Computed values

Within a photodiode's simulation (drift-diffusion, with HSE06's gap and carriers and r2SCAN+rVV10's spectrum), Ba2S3 (I41md) (remark: for evenly absorbed light, since the calculation absorbs none) is found to have a photodiode cut-off frequency of 2.83 GHz and a saturation photocurrent per unit area of 1637.1 A/cm².
Zr2MnFe3 (R-3m) was studied in r2SCAN, where its compression modulus equals 133 GPa.